gaseous ReCl3, name: rhenium trichloride / B2GP-PLYP-D3(BJ)//ωB97X-D3(BJ) / electronic energy of the triplet relative to the quintet: 0.10 eV
amorphous InGaZnO4, O atom (bonded to 2 In and 1 Ga; 3.83 Å from the defect) at an O vacancy holding one H (charge +1; as H on metal; the missing O was bonded to 2 In and 1 Zn; nearest metals In at 2.0 Å, In at 2.2 Å, Zn at 2.6 Å, Ga at 3.4 Å and Ga at 3.6 Å) / LAK on r2SCAN geometries (remark: such values missed their lab check; a learned potential made the glass; includes a lasting rearrangement of the glass) / quadrupole coupling C_Q of ¹⁷O: 2.93 MHz
F_O in amorphous In-Ga oxide (In:Ga = 1:1), O site, first coordination shell in the undefected structure: 2 Ga (1.84, 1.86 Å) + 1 In (2.08 Å) / DD-PBE0 (remark: a learned potential made the glass; not checked against measurements; one site in one model) / reaction energy of filling the O vacancy (negative if favourable) (from ½F2, charge 0 when empty and +1 when filled, Fermi level at the conduction band minimum): -4.14 eV / reaction energy of filling the O vacancy (negative if favourable) (from ½F2, charge +2 when empty and +1 when filled, Fermi level at the conduction band minimum): -4.10 eV
the reaction CH2CHCHO* → CHCHCHO* + H* on Cu(111) / harmonic transition-state theory on optB88-vdW//rev-vdW-DF2 (remark: the same calculation in rev-vdW-DF2 missed its lab check on barriers) / log10 of the forward rate constant in s⁻¹ (200 °C): 0.7 / log10 of the forward rate constant in s⁻¹ (300 °C): 3.0 / log10 of the forward rate constant in s⁻¹ (400 °C): 4.5 / log10 of the backward rate constant in s⁻¹ (300 °C, per site at unit coverages): 6.8 / log10 of the reaction probability per collision from the gas (300 °C): -8.1
freestanding Hf0.5Zr0.5O2 membrane with (010) faces and 8 cation layers, derived from the monoclinic P21/c polymorph, bare, with alternating planes of hafnium and zirconium / r2SCAN+rVV10 (remark: not checked against measurements) / mean bond length of O bound to 2 cations (at the face with the lower vacuum level): 1.98 Å / mean Bader charge of O bound to 2 cations (at the face with the lower vacuum level): -1.24 e / mean bond length of O bound to 4 cations (at the face with the lower vacuum level): 2.23 Å / mean Bader charge of O bound to 4 cations (at the face with the lower vacuum level): -1.37 e
SiH2⁻ + Br dissociation channel of electron attachment to an isolated SiH2Br molecule / ωB97M-V//ωB97X-D3(BJ) (remark: not checked against measurements) / thermochemical threshold energy at 0 K: 1.86 eV
polar orthorhombic (Pca21) ZrO2 with Y on 6.25% of the cation sites and compensating vacancies on 1.56% of the O sites, (001) film at -3% biaxial strain, one quasi-random Zr30Y2O63 cell, uniform polarization reversal through the tetragonal structure / DFT-r2SCAN (remark: not checked against measurements) / switching barrier: 34.9 meV per formula unit / energy of the reversed state relative to the start, with the dopants left in place: 17.8 meV per formula unit / spontaneous polarization (half the charge switched along c): 55.5 μC/cm²
metathesis reaction HfCl4 + AlH(CH3)2 → HfHCl3 + Al(CH3)2Cl in the gas phase / r2SCAN-D4//ωB97X-D3(BJ) (remark: not checked against measurements) / reaction enthalpy at 298 K: 28.6 kJ/mol
sapphire (alumina), point defect Fe(Al), net magnetization 5 μB (q = 0), 4 μB (q = -1) / DFT-r2SCAN (remark: from an extrapolated curve; such barriers missed their lab check, and real ones can be far lower) / classical capture barrier from the configuration-coordinate curves (electron capture at charge 0): 1.37 eV
splitting of a free TaF3 molecule into neutral TaF2 and F fragments / r2SCAN-D4//ωB97X-D3(BJ) (remark: not checked against measurements; a ground state's spin is unsure) / bond dissociation energy at 0 K: 6.47 eV
antipolar Pbca phase of ZrO2 with In substituted on 6.25% of the cation sites and 1.56% of the O sites vacant for charge compensation, fully relaxed, single Zr30In2O63 SQS / DFT-r2SCAN (remark: not checked against measurements) / shortest edge of the pseudocubic cell: 5.053 Å / middle edge of the pseudocubic cell: 5.117 Å / longest edge of the pseudocubic cell: 5.269 Å
RuOF4* → RuF4* + O* on Ru(0001) / rev-vdW-DF2 (remark: the saddle has no imaginary mode on a rigid slab) / Ru-O distance in the transition state (breaking bond): 2.46 Å / net Bader charge on the adsorbate in the transition state: -1.80 e / zero-point correction to the forward barrier: -0.02 eV
the 180° domain wall on (10-10) in wurtzite Al0.083In0.917N, the zigzag inversion boundary IDB*, one random arrangement of 216 sites / LDA on r2SCAN+rVV10 geometries (remark: not checked against measurements) / wall energy: 225 mJ/m² / mean barrier for the wall to move one step, held flat: 409 mJ/m²
hydroxylated α-cristobalite SiO2(101) (single silanols, 4.9 OH/nm²), band of the Si-O stretch of O bonded to Hf and Si (mixed with the Hf-O stretch of O bonded to Hf and Si; one mode per cell) at the reacting site before the step Hf-O-H* + SiCl4 → Hf-O-SiCl3* + HCl (earlier: HfCl4 binds at O-H and loses Cl as HCl, then H2O replaces the grafted group's Cl with OH, releasing HCl (three times)), in-plane cell area of 1.6 nm² / DFT-PBEsol (remark: not checked against measurements) / infrared intensity (per cell, field normal to the surface): 180 km/mol
metathesis reaction TiI4 + SiH2Cl2 → TiHI3 + SiHCl2I in the gas phase / ωB97X-D3(BJ) / reaction entropy at 298 K and 1 bar: 31.3 J/(mol K) / zero-point contribution to the reaction enthalpy: -4.8 kJ/mol
polar orthorhombic (Pca21) HfO2 with Al on 6.25% of the cation sites and compensating vacancies on 1.56% of the O sites, (001) film at -1% biaxial strain, one quasi-random Hf30Al2O63 cell, uniform polarization reversal through the tetragonal structure / DFT-r2SCAN (remark: not checked against measurements; the tetragonal structure is distorted) / switching barrier: 63.9 meV per formula unit / energy of the reversed state relative to the start, with the dopants left in place: 38.8 meV per formula unit / spontaneous polarization (half the charge switched along c): 46.9 μC/cm²
gas-phase reaction Sr(C5Me5)2 → Sr(C5Me5) + C5Me5 / ωB97M(2)//PBE0-D3(BJ) (remark: not checked against measurements) / bond dissociation enthalpy at 298 K: 323.1 kJ/mol
amorphous Si3N4 with 4.3 NH2 and 4.3 NH per nm², reaction [C6H5S]* + MoO2Cl2 → Cl* + [C6H5S]MoO2Cl at a full inhibitor layer of benzenethiol (bound by PhSH + NH2* → C6H5S* + NH3; 3.4 per nm²), 1.16 nm² cell, gas at 10 Pa / transition-state theory on optB88-vdW//r2SCAN+rVV10 (remark: not checked against measurements; its edge-sharing tetrahedra may be unusually reactive; one patch of a glass that a learned potential made; the slab has a lower form; with estimated vibrations) / log10 of the net rate per site in s⁻¹, ignoring competing reactions (250 °C): -10.3 / log10 of the net rate per site in s⁻¹, ignoring competing reactions (400 °C): -8.3 / log10 of the net rate per site in s⁻¹, ignoring competing reactions (550 °C): -7.0
interstitial carbon impurity at the Σ17 asymmetric grain boundary (1 -5 5)/(-7 -1 1) in body-centred cubic molybdenum, misorientation angle 61.9°, position 1 in the MLIP stability order of 64 sites (most stable = 1), coverage of 0.71 solute atoms per nm² / r2SCAN + Landauer transport (remark: this method missed its lab check on pure metals' clean boundaries) / specific resistance added to the clean boundary's: 0.063 fΩ m² / specific resistance: 1.01 fΩ m² / mean electron reflection probability (incident from the (1 -5 5) grain): 53.7 % / mean electron reflection probability (incident from the (-7 -1 1) grain): 56.2 % / Landauer conductance per area: 0.5415 ×10¹⁵ S/m²
second TS of HF-promoted hydrolytic Si–O bond scission in aqueous Si(OSiH3)2F-OSiH3 (a molecular model of SiO2), 3 further explicit waters, etchant at 1 mol/L, associative path; at this point: Si-O breaks and 3 H transfers / B3LYP-D4/C-PCM / Si-O distance (bond to the leaving group): 1.805 Å / magnitude of the imaginary frequency: 518 cm-1
zinc-blende GaAs (F-43m), interstitial H next to interstitial H, charge 0, Cs but nearly D2d symmetry, local vibrational mode: the highest of 4, mainly a stretch of H-H / HSE06 at r2SCAN's lattice / harmonic wavenumber (64-site cell, one k-point): 4128 cm-1
gaseous GeEt2Cl2⁺, doublet, cation of: dichlorodiethylgermane / ωB97X-D3(BJ) / shortest Ge-C distance (center to ligand): 1.935 Å / longest Ge-C distance (center to ligand): 2.225 Å / Ge-Cl distance (center to ligand): 2.091 Å / C-Ge-C angle: 103 degrees / smallest C-Ge-Cl angle: 102 degrees / largest C-Ge-Cl angle: 117 degrees
reactant complex of the gas-phase ligand exchange Ni(CH2CHCH2)Cp + AlH3 → NiHCp + AlH2(CH2CHCH2), multiplicity = 1 / ωB97X-D3(BJ) / Al-C distance (bond that the reaction forms): 3.60 Å / Al-C Mayer bond order (bond that the reaction forms): 0.00
a-HfO2 with an OH site density of 6.7 sites/nm², bis(cyclopentadienyl)dimethylhafnium adsorbed on a full inhibitor layer of butanethiol (bound by BuSH + OH* → C4H9S* + H2O; 3.3 per nm²), A = 1.19 nm² per cell / transition-state theory on HSE06-D3(BJ)//r2SCAN+rVV10 (remark: not checked against measurements; one patch of a glass that a learned potential made; with estimated vibrations) / Arrhenius activation energy of molecular desorption (250 °C): 0.64 eV / log10 of the rate constant of molecular desorption in s⁻¹ (150 °C): 10.2 / log10 of the rate constant of molecular desorption in s⁻¹ (250 °C): 11.7 / log10 of the rate constant of molecular desorption in s⁻¹ (350 °C): 12.6
neutral La atom interacting with a second neutral La atom in vacuum, lowest state found, E(AB) − E(A) − E(B) / scalar-relativistic ωB97M-V (remark: not checked against measurements) / interaction energy (0.8 Å apart): 781.3 eV / interaction energy (0.9 Å apart): 496.6 eV / interaction energy (1 Å apart): 329.2 eV / interaction energy (1.1 Å apart): 226.2 eV / interaction energy (1.2 Å apart): 158.5 eV / interaction energy (1.3 Å apart): 111.8 eV
bare Ir(111) slab, surface Ir atom (bonded to H and 9 Ir; level with the adsorbate-free surface's top heavy atom; one of 4 alike) beside reacted H2S (split into S (on Ir) and 2 × H (on Ir)), coverage 0.98 × 10¹⁴ cm⁻² / r2SCAN+rVV10 (remark: other products may be lower) / bond length Ir-H: 1.91 Å / shortest bond length Ir-Ir: 2.66 Å / longest bond length Ir-Ir: 2.77 Å
the reaction Ti(NH)Cl2* → Ti(NH)Cl* + Cl* on N/Ti-terminated TiN(100) / rev-vdW-DF2 (remark: this method puts whole depositions too far uphill) / reaction energy (each species adsorbed separately): 0.94 eV
rhodium (Fm-3m), substrate-free layer, 1.1 nm thick, parallel to the (111) plane, slab of 5 atomic layers, ordered F adlayer (8 atoms/nm²) on the top surface / PBEsol on rescaled r2SCAN geometries (remark: this method missed its lab check on elements' work functions) / work function (mean of the top and bottom faces): 5.95 eV
amorphous phase of Re2Al, rapidly cooled from the liquid state / DFT-PBEsol (remark: not fully relaxed; a learned potential made the glass) / density of states at the Fermi level: 0.64 states/(eV atom) / energy above the I4/mmm crystal: 0.324 eV/atom
the gas-phase insertion Al(CH3)2Cl + SiH2 → Al(SiH2Cl)(CH3)2 / CCSD(T)//ωB97X-D3(BJ) / reaction enthalpy at 298 K: -139.0 kJ/mol
diamond-cubic germanium, point defect Rh(Ge), net magnetization 1 μB (q = 0), 0 μB (q = -1) / DD-r2SCAN (remark: the carrier changes its orbital on the way; such barriers missed their lab check, and real ones can be far lower) / Marcus capture barrier (electron capture at charge 0): 0.01 eV / Marcus capture barrier (hole capture at charge -1): 0.14 eV
hydroxylated (010) face of beta-Ga2O3, originally bearing 5.8 terminal and 5.8 bridging OH per square nanometer, of which 0.7 per square nanometer are replaced by fluorine, reaction OH(surface) + HF(g) → F(surface) + H2O(g), surface area of 1.37 nm² per cell / RPBE//r2SCAN+rVV10 (remark: not checked against measurements) / mean reaction energy (from zero up to this coverage): -0.51 eV